Relaxed structures from a DFT study of these cases:
- 1-octanethiol adsorbed on amorphous HfO2 with 6.7 OH per nm²
- the reaction OctSH → C8H17S* + H* (by S-H scission; OctSH = 1-octanethiol) on amorphous HfO2 with 6.7 OH per nm²
- the reaction OH* + OctSH → C8H17S* + H2O (OctSH = 1-octanethiol) on amorphous HfO2 with 6.7 OH per nm²

They can include metastable forms and reference structures, such as a clean host or a free molecule. Learned potentials proposed many of the starting structures, and made any amorphous part.

A slab (C8H46Hf56O126S), relaxed in r2SCAN+rVV10 with the first 98 atoms held:
237
Lattice="15.2472 0 0 -0.319 15.6743 0 0 0 35" pbc="T T F"
H 7.604 2.005 6
H -0.179 9.842 6
O 8.225 2.324 6.655
O 0.442 10.161 6.655
H 1.45 0.731 7.021
H 4.524 0.804 7.006
H 8.914 8.568 7.021
H 11.988 8.641 7.006
O 8.821 7.727 7.479
O 1.038 15.564 7.479
O 3.826 1.022 7.627
O 11.291 8.86 7.627
H 10.919 1.131 7.691
H 3.136 8.968 7.691
O 7.547 5.319 7.87
O -0.236 13.156 7.87
O 5.129 7.232 8.066
O 12.593 15.069 8.066
Hf 7.816 3.453 8.209
H 10.625 4.383 8.22
Hf 0.032 11.29 8.209
H 2.842 12.22 8.22
O 5.897 3.012 8.3
O 10.089 3.586 8.312
O 13.361 10.85 8.3
O 2.306 11.423 8.312
O 10.721 0.922 8.61
Hf 7.031 7.106 8.558
O 2.938 8.759 8.61
Hf 14.495 14.944 8.558
O 2.511 3.734 8.75
O 9.975 11.571 8.75
O 11.856 6.194 8.916
Hf 10.344 7.409 8.914
O 4.073 14.031 8.916
Hf 2.561 15.247 8.914
Hf 4.123 2.649 8.981
H 1.353 7.215 8.958
Hf 11.587 10.486 8.981
H 8.817 15.052 8.958
O 14.827 1.235 9.287
O 7.044 9.072 9.287
O 0.89 6.638 9.578
O 8.354 14.475 9.578
O 14.596 4.25 9.751
Hf 4.214 7.455 9.782
O 6.813 12.088 9.751
Hf 11.678 15.292 9.782
O 8.764 6.704 9.932
O 0.981 14.541 9.932
Hf 10.463 2.474 10.042
Hf 2.68 10.312 10.042
O 3.262 1.059 10.13
O 8.433 2.797 10.117
Hf 1.417 4.688 10.109
O 10.726 8.896 10.13
O 0.65 10.634 10.117
Hf 8.881 12.526 10.109
Hf 13.088 5.505 10.356
O 3.423 5.713 10.39
O 6.07 6.754 10.431
Hf 5.305 13.342 10.356
O 10.887 13.55 10.39
O 13.534 14.591 10.431
O 11.571 4.074 10.567
O 3.788 11.911 10.567
O 12.37 1.489 10.836
Hf 14.381 2.308 10.78
O 4.586 9.326 10.836
Hf 6.598 10.145 10.78
O 4.514 3.097 10.872
O 11.978 10.934 10.872
O 10.217 0.44 10.973
O 13.995 7.212 10.951
O 2.434 8.277 10.973
O 6.212 15.049 10.951
O 1.076 2.909 11.216
O 8.54 10.746 11.216
O 6.831 4.718 11.661
Hf 7.788 6.702 11.7
Hf 0.68 7.495 11.69
O 14.295 12.555 11.661
Hf 0.005 14.54 11.7
Hf 8.144 15.332 11.69
Hf 4.758 4.939 11.828
Hf 12.222 12.776 11.828
Hf 2.804 2.056 11.92
Hf 10.268 9.893 11.92
O 0.854 5.526 11.956
O 8.318 13.363 11.956
O 11.955 6.266 12.061
O 4.172 14.104 12.061
O 10.081 2.694 12.168
Hf 8.046 3.218 12.179
O 13.575 4.257 12.203
O 2.298 10.531 12.168
Hf 0.263 11.055 12.179
O 5.792 12.094 12.203
O 1.74 0.346 12.334
O 14.597 0.885 12.258
O 7.282 1.345 12.334
O 9.201 8.188 12.336
O 6.813 8.729 12.265
O 14.741 9.185 12.329
O 9.191 5.19 12.55
O 1.41 13.027 12.548
O 3.048 4.081 12.598
Hf 11.309 4.392 12.634
O 10.51 11.919 12.595
Hf 3.522 12.229 12.635
Hf 11.377 0.893 12.741
Hf 3.59 8.727 12.746
O 4.588 6.866 12.791
Hf 13.143 7.802 12.77
O 12.052 14.702 12.789
Hf 5.358 15.629 12.787
O 4.228 1.258 13.153
O 11.681 9.082 13.161
O 9.638 0.072 13.466
O 12.136 2.625 13.493
O 1.846 7.912 13.468
O 4.355 10.461 13.49
Hf 14.958 4.733 13.609
O 14.547 6.731 13.606
Hf 7.173 12.563 13.598
O 6.785 14.568 13.606
O 7.346 6.661 13.727
O 14.812 14.493 13.724
O 5.15 4.565 13.92
O 12.617 12.402 13.915
Hf 0.574 0.932 13.982
Hf 8.038 8.769 13.993
O 2.187 2.272 14.221
O 7.885 3.572 14.244
O 9.652 10.114 14.234
O 0.105 11.407 14.242
O 14.933 2.767 14.255
O 7.152 10.606 14.266
O 10.696 4.797 14.531
O 2.911 12.628 14.529
Hf 3.081 4.209 14.585
Hf 10.548 12.045 14.579
Hf 12.94 14.522 14.741
O 11.815 0.542 14.835
O 1.388 5.269 14.803
Hf 8.737 5.51 14.759
Hf 5.471 6.688 14.752
O 4.03 8.378 14.835
O 8.85 13.1 14.826
Hf 0.965 13.35 14.757
H 15.001 7.152 14.927
H 7.243 14.989 14.913
O 5.958 1.396 15.011
O 13.415 9.23 15.011
Hf 3.672 1.022 15.148
Hf 13.139 2.318 15.143
O 13.417 4.496 15.093
O 9.446 7.584 15.065
Hf 5.347 10.153 15.145
O 5.643 12.339 15.089
O 1.651 15.424 15.067
Hf 11.135 8.859 15.164
O 4.448 14.921 15.201
O 12.246 7.083 15.292
O 14.246 0.577 15.372
Hf 6.188 3.425 15.374
Hf 2.195 7.287 15.378
O 6.465 8.418 15.391
Hf 13.658 11.256 15.367
Hf 9.676 15.139 15.374
O 3.736 5.941 15.621
O 11.203 13.782 15.623
O 4.108 3.014 15.822
O 0.126 7.403 15.846
O 11.581 10.867 15.815
O 7.616 15.249 15.835
O 6.819 5.372 15.857
O 14.283 13.208 15.854
Hf 11.88 5.276 16.084
Hf 4.113 13.141 16.074
O 12.001 3.111 16.716
O 9.776 5.32 16.708
O 4.217 10.971 16.7
O 2.009 13.186 16.708
Hf 6.294 0.328 16.794
Hf 13.732 8.162 16.805
H 8.165 12.458 16.804
O 10.123 0.68 16.965
H 0.995 1.513 17.026
H 11.275 2.525 17.002
O 2.318 8.505 16.958
H 3.493 10.397 17.011
O 4.213 0.782 17.225
O 6.683 2.46 17.161
O 11.668 8.699 17.244
O 14.134 10.293 17.165
H 9.351 0.752 17.549
H 9.391 5.79 17.453
H 1.548 8.575 17.542
H 1.633 13.662 17.454
O 5.344 14.049 17.547
O 13.007 6.238 17.61
H 11.582 9.574 17.641
H 14.573 15.078 17.642
H 4.101 1.624 17.681
H 14.997 2.511 17.787
H 10.901 12.423 17.784
H 6.063 13.502 17.92
C 0.673 1.95 17.975
H 7.125 2.644 17.993
H 14.586 10.486 17.99
S 7.963 12.152 18.107
H 13.337 12.987 18.222
H 1.43 2.67 18.295
H 9.143 14.243 18.256
H 13.682 0.387 18.436
O 7.408 0.441 18.481
H 13.26 5.984 18.498
O 14.842 8.256 18.495
H 11.53 14.702 18.509
C 14.306 15.526 18.605
C 10.644 12.773 18.787
C 9.216 13.297 18.798
C 0.451 0.856 19.013
H -0.112 7.503 19.009
H 7.142 15.363 19.074
H 1.397 0.327 19.182
C 13.075 13.36 19.22
C 11.634 13.86 19.202
H 10.721 11.907 19.455
C 14.103 14.415 19.632
H 8.887 13.494 19.821
H -0.18 13.921 19.804
H 13.142 12.506 19.904
H 0.181 1.308 19.974
H 11.369 14.243 20.196
H 13.815 14.852 20.597

A slab (C8H46Hf56O126S), relaxed in r2SCAN+rVV10 with the first 98 atoms held:
237
Lattice="15.2472 0 0 -0.319 15.6743 0 0 0 35" pbc="T T F"
H 7.604 2.005 6
H -0.179 9.842 6
O 8.225 2.324 6.655
O 0.442 10.161 6.655
H 1.45 0.731 7.021
H 4.524 0.804 7.006
H 8.914 8.568 7.021
H 11.988 8.641 7.006
O 8.821 7.727 7.479
O 1.038 15.564 7.479
O 3.826 1.022 7.627
O 11.291 8.86 7.627
H 10.919 1.131 7.691
H 3.136 8.968 7.691
O 7.547 5.319 7.87
O -0.236 13.156 7.87
O 5.129 7.232 8.066
O 12.593 15.069 8.066
Hf 7.816 3.453 8.209
H 10.625 4.383 8.22
Hf 0.032 11.29 8.209
H 2.842 12.22 8.22
O 5.897 3.012 8.3
O 10.089 3.586 8.312
O 13.361 10.85 8.3
O 2.306 11.423 8.312
O 10.721 0.922 8.61
Hf 7.031 7.106 8.558
O 2.938 8.759 8.61
Hf 14.495 14.944 8.558
O 2.511 3.734 8.75
O 9.975 11.571 8.75
O 11.856 6.194 8.916
Hf 10.344 7.409 8.914
O 4.073 14.031 8.916
Hf 2.561 15.247 8.914
Hf 4.123 2.649 8.981
H 1.353 7.215 8.958
Hf 11.587 10.486 8.981
H 8.817 15.052 8.958
O 14.827 1.235 9.287
O 7.044 9.072 9.287
O 0.89 6.638 9.578
O 8.354 14.475 9.578
O 14.596 4.25 9.751
Hf 4.214 7.455 9.782
O 6.813 12.088 9.751
Hf 11.678 15.292 9.782
O 8.764 6.704 9.932
O 0.981 14.541 9.932
Hf 10.463 2.474 10.042
Hf 2.68 10.312 10.042
O 3.262 1.059 10.13
O 8.433 2.797 10.117
Hf 1.417 4.688 10.109
O 10.726 8.896 10.13
O 0.65 10.634 10.117
Hf 8.881 12.526 10.109
Hf 13.088 5.505 10.356
O 3.423 5.713 10.39
O 6.07 6.754 10.431
Hf 5.305 13.342 10.356
O 10.887 13.55 10.39
O 13.534 14.591 10.431
O 11.571 4.074 10.567
O 3.788 11.911 10.567
O 12.37 1.489 10.836
Hf 14.381 2.308 10.78
O 4.586 9.326 10.836
Hf 6.598 10.145 10.78
O 4.514 3.097 10.872
O 11.978 10.934 10.872
O 10.217 0.44 10.973
O 13.995 7.212 10.951
O 2.434 8.277 10.973
O 6.212 15.049 10.951
O 1.076 2.909 11.216
O 8.54 10.746 11.216
O 6.831 4.718 11.661
Hf 7.788 6.702 11.7
Hf 0.68 7.495 11.69
O 14.295 12.555 11.661
Hf 0.005 14.54 11.7
Hf 8.144 15.332 11.69
Hf 4.758 4.939 11.828
Hf 12.222 12.776 11.828
Hf 2.804 2.056 11.92
Hf 10.268 9.893 11.92
O 0.854 5.526 11.956
O 8.318 13.363 11.956
O 11.955 6.266 12.061
O 4.172 14.104 12.061
O 10.081 2.694 12.168
Hf 8.046 3.218 12.179
O 13.575 4.257 12.203
O 2.298 10.531 12.168
Hf 0.263 11.055 12.179
O 5.792 12.094 12.203
O 1.74 0.348 12.338
O 14.6 0.88 12.256
O 7.276 1.347 12.328
O 9.198 8.188 12.336
O 6.807 8.728 12.268
O 14.744 9.183 12.331
O 9.188 5.19 12.544
O 1.409 13.025 12.55
O 3.046 4.077 12.595
Hf 11.312 4.389 12.632
O 10.512 11.916 12.597
Hf 3.522 12.232 12.634
Hf 11.374 0.891 12.748
Hf 3.593 8.73 12.74
O 4.586 6.865 12.784
Hf 13.142 7.802 12.77
O 12.05 14.702 12.79
Hf 5.361 15.643 12.765
O 4.212 1.242 13.164
O 11.679 9.08 13.162
O 9.627 0.075 13.468
O 12.138 2.622 13.495
O 1.85 7.912 13.466
O 4.349 10.464 13.489
Hf 14.948 4.727 13.614
O 14.543 6.729 13.608
Hf 7.17 12.569 13.611
O 6.753 14.566 13.609
O 7.347 6.663 13.73
O 14.809 14.494 13.727
O 5.152 4.566 13.913
O 12.615 12.402 13.919
Hf 0.571 0.928 13.988
Hf 8.04 8.771 13.991
O 2.182 2.275 14.246
O 14.925 2.76 14.241
O 7.888 3.572 14.245
O 9.651 10.113 14.237
O 0.101 11.408 14.243
O 7.147 10.604 14.261
O 10.696 4.805 14.519
O 2.913 12.639 14.534
Hf 3.078 4.211 14.577
Hf 10.544 12.048 14.583
Hf 5.472 6.686 14.741
O 11.811 0.538 14.836
O 1.385 5.264 14.807
Hf 8.747 5.515 14.764
O 4.039 8.376 14.828
O 8.85 13.109 14.801
Hf 0.952 13.345 14.76
Hf 12.933 14.521 14.751
H 15.006 7.139 14.917
H 7.213 14.983 14.931
O 5.945 1.387 15.012
O 13.417 9.226 15.011
O 13.418 4.488 15.111
O 9.442 7.59 15.068
Hf 5.347 10.153 15.138
O 5.629 12.331 15.097
O 1.659 15.42 15.07
Hf 3.67 1.021 15.167
Hf 13.132 2.316 15.154
Hf 11.141 8.86 15.168
O 12.238 7.081 15.294
O 4.457 14.918 15.319
O 14.247 0.575 15.387
Hf 6.192 3.42 15.367
Hf 2.194 7.292 15.368
O 6.469 8.418 15.406
Hf 13.652 11.257 15.377
Hf 9.655 15.127 15.375
O 3.734 5.945 15.615
O 11.196 13.781 15.623
O 4.119 3.029 15.811
O 0.135 7.391 15.837
O 11.579 10.863 15.82
O 7.586 15.235 15.848
O 6.802 5.372 15.857
O 14.281 13.205 15.86
Hf 11.861 5.277 16.091
Hf 4.093 13.105 16.093
O 11.919 3.109 16.674
O 9.771 5.35 16.702
O 4.21 10.935 16.713
O 1.986 13.146 16.712
Hf 6.261 0.321 16.805
Hf 13.745 8.153 16.8
O 10.09 0.697 16.941
H 0.306 2.521 16.875
H 11.186 2.519 16.937
O 2.321 8.552 16.924
H 3.479 10.345 16.984
O 6.662 2.455 17.167
O 11.693 8.678 17.241
O 14.151 10.28 17.164
O 4.198 0.871 17.253
H 9.435 5.932 17.408
H 9.318 0.761 17.523
H 0.261 4.904 17.511
H 1.555 8.6 17.518
H 1.598 13.61 17.458
H 4.131 1.75 17.644
H 2.442 3.671 17.56
O 13.032 6.22 17.602
O 5.22 14.071 17.621
H 11.577 9.527 17.682
C 15.142 2.812 17.848
H 14.051 2.852 17.782
H 6.799 8.239 17.766
H 7.143 2.643 17.977
H 4.524 4.751 17.998
H 2.381 6.136 18.036
H 4.582 7.21 18.014
H 14.631 10.465 17.975
H 6.727 5.829 18.238
C 0.481 4.15 18.276
H 13.484 5.832 18.353
O 7.389 0.413 18.487
C 1.987 4.069 18.477
O 14.901 8.233 18.466
H 5.497 13.803 18.497
H 0.146 2.014 18.552
S 8.871 7.817 18.735
C 2.648 5.398 18.804
C 7.051 7.871 18.764
C 4.166 5.298 18.878
C 4.859 6.653 18.918
C 6.378 6.531 19
H -0.055 7.463 18.959
H 7.383 15.32 18.968
H 0.009 4.483 19.212
H 2.213 3.337 19.264
H 6.734 8.621 19.491
H 2.251 5.796 19.747
H 4.455 4.702 19.754
H 4.481 7.246 19.759
H 6.671 6.13 19.977
H 9.048 7.405 20.004

A slab (H28Hf56O126), relaxed in r2SCAN+rVV10 with the first 98 atoms held:
210
Lattice="15.2472 0 0 -0.319 15.6743 0 0 0 35" pbc="T T F"
H 7.604 2.005 6
H -0.179 9.842 6
O 8.225 2.324 6.655
O 0.442 10.161 6.655
H 1.45 0.731 7.021
H 4.524 0.804 7.006
H 8.914 8.568 7.021
H 11.988 8.641 7.006
O 8.821 7.727 7.479
O 1.038 15.564 7.479
O 3.826 1.022 7.627
O 11.291 8.86 7.627
H 10.919 1.131 7.691
H 3.136 8.968 7.691
O 7.547 5.319 7.87
O -0.236 13.156 7.87
O 5.129 7.232 8.066
O 12.593 15.069 8.066
Hf 7.816 3.453 8.209
H 10.625 4.383 8.22
Hf 0.032 11.29 8.209
H 2.842 12.22 8.22
O 5.897 3.012 8.3
O 10.089 3.586 8.312
O 13.361 10.85 8.3
O 2.306 11.423 8.312
O 10.721 0.922 8.61
Hf 7.031 7.106 8.558
O 2.938 8.759 8.61
Hf 14.495 14.944 8.558
O 2.511 3.734 8.75
O 9.975 11.571 8.75
O 11.856 6.194 8.916
Hf 10.344 7.409 8.914
O 4.073 14.031 8.916
Hf 2.561 15.247 8.914
Hf 4.123 2.649 8.981
H 1.353 7.215 8.958
Hf 11.587 10.486 8.981
H 8.817 15.052 8.958
O 14.827 1.235 9.287
O 7.044 9.072 9.287
O 0.89 6.638 9.578
O 8.354 14.475 9.578
O 14.596 4.25 9.751
Hf 4.214 7.455 9.782
O 6.813 12.088 9.751
Hf 11.678 15.292 9.782
O 8.764 6.704 9.932
O 0.981 14.541 9.932
Hf 10.463 2.474 10.042
Hf 2.68 10.312 10.042
O 3.262 1.059 10.13
O 8.433 2.797 10.117
Hf 1.417 4.688 10.109
O 10.726 8.896 10.13
O 0.65 10.634 10.117
Hf 8.881 12.526 10.109
Hf 13.088 5.505 10.356
O 3.423 5.713 10.39
O 6.07 6.754 10.431
Hf 5.305 13.342 10.356
O 10.887 13.55 10.39
O 13.534 14.591 10.431
O 11.571 4.074 10.567
O 3.788 11.911 10.567
O 12.37 1.489 10.836
Hf 14.381 2.308 10.78
O 4.586 9.326 10.836
Hf 6.598 10.145 10.78
O 4.514 3.097 10.872
O 11.978 10.934 10.872
O 10.217 0.44 10.973
O 13.995 7.212 10.951
O 2.434 8.277 10.973
O 6.212 15.049 10.951
O 1.076 2.909 11.216
O 8.54 10.746 11.216
O 6.831 4.718 11.661
Hf 7.788 6.702 11.7
Hf 0.68 7.495 11.69
O 14.295 12.555 11.661
Hf 0.005 14.54 11.7
Hf 8.144 15.332 11.69
Hf 4.758 4.939 11.828
Hf 12.222 12.776 11.828
Hf 2.804 2.056 11.92
Hf 10.268 9.893 11.92
O 0.854 5.526 11.956
O 8.318 13.363 11.956
O 11.955 6.266 12.061
O 4.172 14.104 12.061
O 10.081 2.694 12.168
Hf 8.046 3.218 12.179
O 13.575 4.257 12.203
O 2.298 10.531 12.168
Hf 0.263 11.055 12.179
O 5.792 12.094 12.203
O 1.736 0.349 12.336
O 14.596 0.888 12.264
O 7.279 1.347 12.328
O 9.199 8.186 12.335
O 6.811 8.726 12.265
O 14.742 9.184 12.328
O 9.19 5.189 12.55
O 3.048 4.078 12.596
Hf 11.311 4.39 12.634
O 10.512 11.915 12.596
Hf 3.526 12.228 12.634
O 1.407 13.026 12.55
Hf 11.373 0.889 12.745
Hf 3.592 8.726 12.744
O 4.587 6.864 12.79
Hf 13.144 7.804 12.767
O 12.05 14.701 12.79
Hf 5.361 15.642 12.764
O 4.213 1.239 13.16
O 11.678 9.077 13.158
O 9.628 0.075 13.468
O 12.135 2.623 13.489
O 1.847 7.912 13.467
O 4.351 10.461 13.49
Hf 14.955 4.73 13.61
O 14.545 6.73 13.605
Hf 7.169 12.568 13.611
O 6.754 14.566 13.609
O 7.344 6.659 13.727
O 14.808 14.497 13.727
O 5.152 4.564 13.917
O 12.615 12.402 13.917
Hf 0.575 0.93 13.992
Hf 8.039 8.767 13.991
O 2.187 2.273 14.238
O 7.883 3.568 14.243
O 9.651 10.11 14.237
O 0.1 11.406 14.243
O 14.932 2.765 14.258
O 7.148 10.603 14.259
O 10.695 4.799 14.53
O 2.913 12.639 14.531
Hf 3.08 4.212 14.582
Hf 10.544 12.049 14.582
O 11.814 0.54 14.834
O 1.387 5.271 14.804
Hf 8.738 5.51 14.757
Hf 5.472 6.685 14.752
O 4.034 8.376 14.833
O 8.851 13.109 14.8
Hf 0.956 13.348 14.759
Hf 12.936 14.523 14.751
H 15.004 7.151 14.92
H 7.216 14.988 14.927
O 5.94 1.389 15.013
O 13.406 9.228 15.007
Hf 13.132 2.312 15.141
O 13.414 4.494 15.092
O 9.446 7.58 15.064
Hf 5.349 10.148 15.141
O 5.629 12.33 15.094
O 1.662 15.416 15.066
Hf 3.676 1.023 15.166
Hf 11.139 8.859 15.162
O 12.247 7.08 15.301
O 4.458 14.918 15.319
O 14.25 0.579 15.394
Hf 6.188 3.422 15.374
Hf 2.195 7.29 15.375
O 6.468 8.416 15.395
Hf 13.652 11.26 15.374
Hf 9.657 15.126 15.377
O 3.735 5.944 15.621
O 11.198 13.781 15.62
O 4.112 3.029 15.821
O 0.128 7.404 15.839
O 11.576 10.865 15.82
O 7.589 15.24 15.845
O 6.816 5.368 15.858
O 14.28 13.206 15.859
Hf 11.878 5.27 16.086
Hf 4.094 13.105 16.09
O 11.992 3.106 16.708
O 9.771 5.312 16.707
O 4.211 10.939 16.712
O 1.987 13.145 16.709
Hf 6.264 0.317 16.806
Hf 13.73 8.153 16.797
O 2.319 8.521 16.949
O 10.102 0.675 16.955
H 11.267 2.518 16.996
H 3.487 10.35 16.998
O 6.674 2.445 17.163
O 11.669 8.698 17.247
O 14.135 10.28 17.164
O 4.204 0.865 17.251
H 9.334 0.733 17.543
H 9.384 5.779 17.453
H 1.546 8.588 17.528
H 1.598 13.604 17.458
H 4.14 1.746 17.636
O 13.005 6.231 17.612
H 11.605 9.58 17.63
O 5.228 14.063 17.617
H 7.14 2.625 17.983
H 14.611 10.459 17.978
O 7.377 0.415 18.497
H 13.231 6.004 18.515
O 14.851 8.239 18.484
H 5.532 13.763 18.475
H -0.085 7.467 18.958
H 7.319 15.344 19.04

A slab (C8H46Hf56O126S), relaxed in r2SCAN+rVV10 with the first 98 atoms held:
237
Lattice="15.2472 0 0 -0.319 15.6743 0 0 0 35" pbc="T T F"
H 7.604 2.005 6
H -0.179 9.842 6
O 8.225 2.324 6.655
O 0.442 10.161 6.655
H 1.45 0.731 7.021
H 4.524 0.804 7.006
H 8.914 8.568 7.021
H 11.988 8.641 7.006
O 8.821 7.727 7.479
O 1.038 15.564 7.479
O 3.826 1.022 7.627
O 11.291 8.86 7.627
H 10.919 1.131 7.691
H 3.136 8.968 7.691
O 7.547 5.319 7.87
O -0.236 13.156 7.87
O 5.129 7.232 8.066
O 12.593 15.069 8.066
Hf 7.816 3.453 8.209
H 10.625 4.383 8.22
Hf 0.032 11.29 8.209
H 2.842 12.22 8.22
O 5.897 3.012 8.3
O 10.089 3.586 8.312
O 13.361 10.85 8.3
O 2.306 11.423 8.312
O 10.721 0.922 8.61
Hf 7.031 7.106 8.558
O 2.938 8.759 8.61
Hf 14.495 14.944 8.558
O 2.511 3.734 8.75
O 9.975 11.571 8.75
O 11.856 6.194 8.916
Hf 10.344 7.409 8.914
O 4.073 14.031 8.916
Hf 2.561 15.247 8.914
Hf 4.123 2.649 8.981
H 1.353 7.215 8.958
Hf 11.587 10.486 8.981
H 8.817 15.052 8.958
O 14.827 1.235 9.287
O 7.044 9.072 9.287
O 0.89 6.638 9.578
O 8.354 14.475 9.578
O 14.596 4.25 9.751
Hf 4.214 7.455 9.782
O 6.813 12.088 9.751
Hf 11.678 15.292 9.782
O 8.764 6.704 9.932
O 0.981 14.541 9.932
Hf 10.463 2.474 10.042
Hf 2.68 10.312 10.042
O 3.262 1.059 10.13
O 8.433 2.797 10.117
Hf 1.417 4.688 10.109
O 10.726 8.896 10.13
O 0.65 10.634 10.117
Hf 8.881 12.526 10.109
Hf 13.088 5.505 10.356
O 3.423 5.713 10.39
O 6.07 6.754 10.431
Hf 5.305 13.342 10.356
O 10.887 13.55 10.39
O 13.534 14.591 10.431
O 11.571 4.074 10.567
O 3.788 11.911 10.567
O 12.37 1.489 10.836
Hf 14.381 2.308 10.78
O 4.586 9.326 10.836
Hf 6.598 10.145 10.78
O 4.514 3.097 10.872
O 11.978 10.934 10.872
O 10.217 0.44 10.973
O 13.995 7.212 10.951
O 2.434 8.277 10.973
O 6.212 15.049 10.951
O 1.076 2.909 11.216
O 8.54 10.746 11.216
O 6.831 4.718 11.661
Hf 7.788 6.702 11.7
Hf 0.68 7.495 11.69
O 14.295 12.555 11.661
Hf 0.005 14.54 11.7
Hf 8.144 15.332 11.69
Hf 4.758 4.939 11.828
Hf 12.222 12.776 11.828
Hf 2.804 2.056 11.92
Hf 10.268 9.893 11.92
O 0.854 5.526 11.956
O 8.318 13.363 11.956
O 11.955 6.266 12.061
O 4.172 14.104 12.061
O 10.081 2.694 12.168
Hf 8.046 3.218 12.179
O 13.575 4.257 12.203
O 2.298 10.531 12.168
Hf 0.263 11.055 12.179
O 5.792 12.094 12.203
O 1.755 0.347 12.34
O 14.615 0.873 12.25
O 7.276 1.353 12.328
O 9.197 8.184 12.336
O 6.81 8.724 12.264
O 14.743 9.185 12.327
O 3.051 4.08 12.598
Hf 11.323 4.38 12.634
O 9.185 5.189 12.56
O 10.517 11.911 12.596
Hf 3.526 12.229 12.637
O 1.419 13.019 12.556
Hf 3.589 8.734 12.746
Hf 5.345 15.648 12.735
Hf 11.347 0.868 12.775
O 4.583 6.867 12.792
Hf 13.142 7.805 12.765
O 12.068 14.713 12.778
O 4.213 1.256 13.178
O 11.677 9.077 13.159
O 9.628 0.029 13.498
O 12.127 2.612 13.504
O 1.848 7.916 13.469
O 4.343 10.469 13.505
Hf 14.956 4.733 13.607
O 14.544 6.733 13.6
Hf 7.181 12.569 13.608
O 6.729 14.566 13.571
O 7.339 6.661 13.729
O 14.838 14.497 13.728
O 5.152 4.57 13.917
O 12.634 12.392 13.899
Hf 0.578 0.933 13.984
Hf 8.039 8.771 13.99
O 2.177 2.287 14.242
O 14.923 2.763 14.227
O 9.648 10.108 14.238
O 7.141 10.603 14.249
O 0.122 11.407 14.248
O 7.894 3.56 14.266
O 10.705 4.807 14.526
O 2.956 12.689 14.538
Hf 3.073 4.22 14.583
Hf 10.539 12.063 14.582
Hf 5.467 6.708 14.748
O 8.852 13.123 14.722
Hf 12.95 14.532 14.726
O 1.385 5.277 14.793
Hf 8.756 5.529 14.752
O 4.033 8.383 14.836
Hf 0.972 13.342 14.762
H 7.194 14.995 14.815
O 11.834 0.53 14.866
H 15.002 7.16 14.911
O 5.953 1.423 15.016
O 13.411 9.233 15.006
Hf 13.14 2.312 15.149
O 13.428 4.499 15.095
O 9.446 7.577 15.064
O 5.648 12.342 15.114
O 1.667 15.439 15.083
Hf 3.652 1.037 15.172
Hf 11.144 8.873 15.165
Hf 5.354 10.162 15.15
O 12.246 7.089 15.307
O 4.473 14.957 15.326
O 14.27 0.583 15.39
Hf 6.178 3.472 15.369
Hf 2.195 7.295 15.38
O 6.468 8.425 15.397
Hf 13.655 11.265 15.367
Hf 9.643 15.106 15.496
O 3.737 5.947 15.618
O 11.238 13.784 15.55
O 4.103 3.038 15.831
O 0.127 7.41 15.831
O 11.585 10.871 15.814
O 7.541 15.246 15.753
O 6.814 5.38 15.867
O 14.299 13.206 15.854
H 9.333 1.913 16.005
Hf 11.891 5.276 16.087
Hf 4.132 13.134 16.112
O 9.78 1.267 16.572
Hf 6.278 0.355 16.714
O 11.978 3.121 16.698
O 9.775 5.301 16.704
O 4.225 10.971 16.724
O 2.02 13.17 16.717
H 0.678 2.917 16.768
Hf 13.736 8.163 16.801
H 11.199 2.556 16.903
O 2.317 8.508 16.961
H 3.5 10.396 17.03
O 6.65 2.469 17.182
O 11.674 8.697 17.248
O 14.137 10.289 17.163
O 4.231 0.859 17.258
H 0.618 5.351 17.372
H 9.394 5.77 17.452
H 1.546 8.567 17.547
H 1.62 13.613 17.471
H 0.571 0.403 17.605
H 4.159 1.737 17.649
O 13.035 6.226 17.607
O 5.389 14.106 17.594
H 11.451 15.663 17.649
H 11.592 9.568 17.655
H 8.577 0.946 17.764
C 0.456 3.229 17.799
S 9.268 13.819 17.829
H 14.61 3.296 17.871
H 2.134 4.611 17.913
H 13.609 1.382 18.05
H 7.07 2.759 17.995
H 14.61 10.473 17.978
H 11.531 13.085 17.956
H 13.581 14.482 17.969
C 1.048 4.611 18.051
H 6.074 13.626 18.073
O 7.846 0.474 18.276
H 13.409 5.894 18.424
H 8.038 15.279 18.432
O 14.879 8.244 18.471
C 0.353 0.79 18.609
C 10.943 13.78 18.563
C 11.632 15.138 18.596
H 2.061 2.105 18.676
C 14.091 0.776 18.825
C 0.971 2.177 18.778
C 13.143 15.062 18.793
H -0.08 7.483 18.978
H 0.857 4.927 19.082
H 0.826 0.103 19.322
H 11.49 0.095 19.364
H 10.866 13.361 19.568
H 13.384 14.516 19.714
H 13.848 1.271 19.775
H 0.786 2.53 19.8
